Simulation summary

When Zn3Ti2O7 (Cmc21) is calculated with the Bethe-Salpeter equation (on r2SCAN's bands), the BSE-calculated electron–hole binding energy of the lowest-lying spin-singlet exciton is 0.453 eV, the ΔE$_{ST}$ is 101.7 meV, the lowest bright exciton oscillator strength for optimally polarised light is 0.4 per nm³, the total oscillator strength per unit volume of the lowest-energy bright exciton is 0.14 per nm³, the energy of the first non-dark singlet exciton relative to the lowest singlet is 0.000 meV and the energy offset ΔE of the lowest optically bright exciton from the lowest singlet state is 17 meV. When monoclinic Zr$_2$(AsO$_4$)$_2$(SO$_4$) (No. 7) is calculated with the Bethe-Salpeter equation (on r2SCAN's bands), the BSE-calculated electron–hole binding energy of the lowest-lying spin-singlet exciton is 1.500 eV, the ΔE$_{ST}$ is 143.6 meV and the energy of the first non-dark singlet exciton relative to the lowest singlet is 21 meV. When RbAlSiO4 (Pna21) is calculated with the Bethe-Salpeter equation (on r2SCAN's bands), the BSE-calculated electron–hole binding energy of the lowest-lying spin-singlet exciton is 0.968 eV, the ΔE$_{ST}$ is 122.1 meV, the lowest bright exciton oscillator strength for optimally polarised light is 0.473 per nm³, the total oscillator strength per unit volume of the lowest-energy bright exciton is 0.16 per nm³, the energy of the first non-dark singlet exciton relative to the lowest singlet is 503 meV and the energy offset ΔE of the lowest optically bright exciton from the lowest singlet state is 503 meV. We ran the Bethe-Salpeter equation (on r2SCAN's bands) on Sr4Ti3O10 (I4/mmm) and found that its BSE-calculated electron–hole binding energy of the lowest-lying spin-singlet exciton is 0.306 eV, its ΔE$_{ST}$ is 12.6 meV, its lowest bright exciton oscillator strength for optimally polarised light is 0.4 per nm³, its total oscillator strength per unit volume of the lowest-energy bright exciton is 0.30 per nm³, its energy of the first non-dark singlet exciton relative to the lowest singlet is 0.000 meV and its energy offset ΔE of the lowest optically bright exciton from the lowest singlet state is 0.000 meV. We ran the Bethe-Salpeter equation (on r2SCAN's bands) on monoclinic NdTa$_3$O$_9$ (No. 11) and found that its BSE-calculated electron–hole binding energy of the lowest-lying spin-singlet exciton is 0.760 eV, its ΔE$_{ST}$ is 124.9 meV and its energy of the first non-dark singlet exciton relative to the lowest singlet is 148 meV. We ran the Bethe-Salpeter equation (on r2SCAN's bands) on rhombohedral Na$_3$NdBr$_6$ (No. 146) and found that its BSE-calculated electron–hole binding energy of the lowest-lying spin-singlet exciton is 1.651 eV, its ΔE$_{ST}$ is 181.1 meV, its lowest bright exciton oscillator strength for optimally polarised light is 1.1 per nm³, its total oscillator strength per unit volume of the lowest-energy bright exciton is 0.71 per nm³, its energy of the first non-dark singlet exciton relative to the lowest singlet is 0.000 meV and its energy offset ΔE of the lowest optically bright exciton from the lowest singlet state is 200 meV. We ran the Bethe-Salpeter equation (on r2SCAN's bands) on trigonal Lu$_4$In$_2$O$_9$ (No. 165) (gap: G0W0) and found that its BSE-calculated electron–hole binding energy of the lowest-lying spin-singlet exciton is 0.271 eV, its energy offset ΔE of the lowest optically bright exciton from the lowest singlet state is 15 meV, its energy of the first non-dark singlet exciton relative to the lowest singlet is 0.000 meV, its total oscillator strength per unit volume of the lowest-energy bright exciton is 0.232 per nm³, its lowest bright exciton oscillator strength for optimally polarised light is 0.7 per nm³ and its ΔE$_{ST}$ is 25.9 meV. We ran the Bethe-Salpeter equation (on r2SCAN's bands) on cubic Rb$_2$LiScCl$_6$ (No. 225) and found that its BSE-calculated electron–hole binding energy of the lowest-lying spin-singlet exciton is 1.720 eV, its ΔE$_{ST}$ is 122.6 meV, its lowest bright exciton oscillator strength for optimally polarised light is 1.9 per nm³, its total oscillator strength per unit volume of the lowest-energy bright exciton is 1.86 per nm³, its energy of the first non-dark singlet exciton relative to the lowest singlet is 440 meV and its energy offset ΔE of the lowest optically bright exciton from the lowest singlet state is 440 meV. We ran the Bethe-Salpeter equation (on r2SCAN's bands) on orthorhombic Na$_2$SiO$_3$ (No. 36) and found that its BSE-calculated electron–hole binding energy of the lowest-lying spin-singlet exciton is 1.289 eV, its ΔE$_{ST}$ is 222.5 meV, its lowest bright exciton oscillator strength for optimally polarised light is 1.49 per nm³, its total oscillator strength per unit volume of the lowest-energy bright exciton is 0.50 per nm³, its energy of the first non-dark singlet exciton relative to the lowest singlet is 0.000 meV and its energy offset ΔE of the lowest optically bright exciton from the lowest singlet state is 0.000 meV. When Ga2TeS2 (I41md) (gap: HSE06) is calculated with the Bethe-Salpeter equation (on r2SCAN's bands), the BSE-calculated electron–hole binding energy of the lowest-lying spin-singlet exciton is 0.3008 eV, the energy offset ΔE of the lowest optically bright exciton from the lowest singlet state is 205 meV, the energy of the first non-dark singlet exciton relative to the lowest singlet is 113 meV, the total oscillator strength per unit volume of the lowest-energy bright exciton is 0.86 per nm³ and the lowest bright exciton oscillator strength for optimally polarised light is 1.3 per nm³. We ran the Bethe-Salpeter equation (on r2SCAN's bands) on wolframite InTaO$_4$ (No. 13) and found that its BSE-calculated electron–hole binding energy of the lowest-lying spin-singlet exciton is 0.748 eV, its ΔE$_{ST}$ is 119.9 meV, its lowest bright exciton oscillator strength for optimally polarised light is 0.4 per nm³, its total oscillator strength per unit volume of the lowest-energy bright exciton is 0.136 per nm³, its energy of the first non-dark singlet exciton relative to the lowest singlet is 106 meV and its energy offset ΔE of the lowest optically bright exciton from the lowest singlet state is 106 meV. We ran the Bethe-Salpeter equation (on r2SCAN's bands) on cubic ordered Mg$_{0.75}$Zn$_{0.25}$Se (No. 215) and found that its BSE-calculated electron–hole binding energy of the lowest-lying spin-singlet exciton is 0.128 eV, its lowest bright exciton oscillator strength for optimally polarised light is 0.9 per nm³, its total oscillator strength per unit volume of the lowest-energy bright exciton is 0.86 per nm³, its energy of the first non-dark singlet exciton relative to the lowest singlet is 0.000 meV and its energy offset ΔE of the lowest optically bright exciton from the lowest singlet state is 0.000 meV. When monazite-type ThSiO$_4$ is calculated with the Bethe-Salpeter equation (on r2SCAN's bands), the BSE-calculated electron–hole binding energy of the lowest-lying spin-singlet exciton is 1.040 eV, the ΔE$_{ST}$ is 31.7 meV, the lowest bright exciton oscillator strength for optimally polarised light is 0.707 per nm³, the total oscillator strength per unit volume of the lowest-energy bright exciton is 0.24 per nm³, the energy of the first non-dark singlet exciton relative to the lowest singlet is 0.000 meV and the energy offset ΔE of the lowest optically bright exciton from the lowest singlet state is 0.000 meV. When BiTa7O19 (P-6c2) is calculated with the Bethe-Salpeter equation (on r2SCAN's bands), the BSE-calculated electron–hole binding energy of the lowest-lying spin-singlet exciton is 0.503 eV, the ΔE$_{ST}$ is 60.8 meV, the lowest bright exciton oscillator strength for optimally polarised light is 0.4 per nm³, the total oscillator strength per unit volume of the lowest-energy bright exciton is 0.14 per nm³, the energy of the first non-dark singlet exciton relative to the lowest singlet is 67 meV and the energy offset ΔE of the lowest optically bright exciton from the lowest singlet state is 149 meV. We ran the Bethe-Salpeter equation (on r2SCAN's bands) on hexagonal Au$_3$Ta$_7$O$_{19}$ (No. 176) and found that its BSE-calculated electron–hole binding energy of the lowest-lying spin-singlet exciton is 0.228 eV and its energy of the first non-dark singlet exciton relative to the lowest singlet is 0.000 meV. We ran the Bethe-Salpeter equation (on r2SCAN's bands) on elpasolite K2NaScF6 (Fm-3m) and found that its BSE-calculated electron–hole binding energy of the lowest-lying spin-singlet exciton is 3.618 eV, its ΔE$_{ST}$ is 223.5 meV, its lowest bright exciton oscillator strength for optimally polarised light is 0.8 per nm³, its total oscillator strength per unit volume of the lowest-energy bright exciton is 0.83 per nm³, its energy of the first non-dark singlet exciton relative to the lowest singlet is 294 meV and its energy offset ΔE of the lowest optically bright exciton from the lowest singlet state is 294 meV. We ran the Bethe-Salpeter equation (on r2SCAN's bands) on Ca3MoO6 (P21/c) and found that its BSE-calculated electron–hole binding energy of the lowest-lying spin-singlet exciton is 1.430 eV, its ΔE$_{ST}$ is 415.9 meV, its lowest bright exciton oscillator strength for optimally polarised light is 0.3 per nm³, its total oscillator strength per unit volume of the lowest-energy bright exciton is 0.11 per nm³, its energy of the first non-dark singlet exciton relative to the lowest singlet is 430 meV and its energy offset ΔE of the lowest optically bright exciton from the lowest singlet state is 539 meV. When cubic Mg$_4$Al$_6$O$_{13}$ (No. 217) is calculated with the Bethe-Salpeter equation (on r2SCAN's bands), the BSE-calculated electron–hole binding energy of the lowest-lying spin-singlet exciton is 0.819 eV, the energy of the first non-dark singlet exciton relative to the lowest singlet is 426 meV and the energy offset ΔE of the lowest optically bright exciton from the lowest singlet state is 426 meV. When Cs2Hf(BO3)2 (R-3m) (gap: G0W0) is calculated with the Bethe-Salpeter equation (on r2SCAN's bands), the BSE-calculated electron–hole binding energy of the lowest-lying spin-singlet exciton is 1.030 eV, the energy of the first non-dark singlet exciton relative to the lowest singlet is 872 meV and the ΔE$_{ST}$ is 14.0 meV. When monoclinic TaSb$_3$O$_8$ (No. 7) is calculated with the Bethe-Salpeter equation (on r2SCAN's bands), the BSE-calculated electron–hole binding energy of the lowest-lying spin-singlet exciton is 0.273 eV, the ΔE$_{ST}$ is 52.2 meV, the lowest bright exciton oscillator strength for optimally polarised light is 0.4 per nm³, the total oscillator strength per unit volume of the lowest-energy bright exciton is 0.14 per nm³, the energy of the first non-dark singlet exciton relative to the lowest singlet is 0.000 meV and the energy offset ΔE of the lowest optically bright exciton from the lowest singlet state is 0.000 meV. When cubic Hf$_3$SiO$_8$ (No. 215) is calculated with the Bethe-Salpeter equation (on r2SCAN's bands), the BSE-calculated electron–hole binding energy of the lowest-lying spin-singlet exciton is 0.839 eV, the ΔE$_{ST}$ is 32.2 meV, the lowest bright exciton oscillator strength for optimally polarised light is 0.2 per nm³, the total oscillator strength per unit volume of the lowest-energy bright exciton is 0.25 per nm³, the energy of the first non-dark singlet exciton relative to the lowest singlet is 28 meV and the energy offset ΔE of the lowest optically bright exciton from the lowest singlet state is 28 meV. When tetragonal Zr$_3$SiO$_8$ (No. 121) is calculated with the Bethe-Salpeter equation (on r2SCAN's bands), the BSE-calculated electron–hole binding energy of the lowest-lying spin-singlet exciton is 0.901 eV, the ΔE$_{ST}$ is 35.6 meV, the lowest bright exciton oscillator strength for optimally polarised light is 0.3 per nm³, the total oscillator strength per unit volume of the lowest-energy bright exciton is 0.19 per nm³, the energy of the first non-dark singlet exciton relative to the lowest singlet is 322 meV and the energy offset ΔE of the lowest optically bright exciton from the lowest singlet state is 324 meV. When hexagonal Cu$_3$Ta$_7$O$_{19}$ (No. 176) is calculated with the Bethe-Salpeter equation (on r2SCAN's bands), the BSE-calculated electron–hole binding energy of the lowest-lying spin-singlet exciton is 0.248 eV and the energy of the first non-dark singlet exciton relative to the lowest singlet is 0.000 meV. We ran the Bethe-Salpeter equation (on r2SCAN's bands) on Pr4O4(PO4)Cl (Pmn21) and found that its BSE-calculated electron–hole binding energy of the lowest-lying spin-singlet exciton is 0.823 eV, its ΔE$_{ST}$ is 93.3 meV, its lowest bright exciton oscillator strength for optimally polarised light is 0.6 per nm³, its total oscillator strength per unit volume of the lowest-energy bright exciton is 0.19 per nm³, its energy of the first non-dark singlet exciton relative to the lowest singlet is 0.000 meV and its energy offset ΔE of the lowest optically bright exciton from the lowest singlet state is 102 meV.